Al$_{2}$CS [I-42d] / WC / atomic volume: 15 Å^3/atom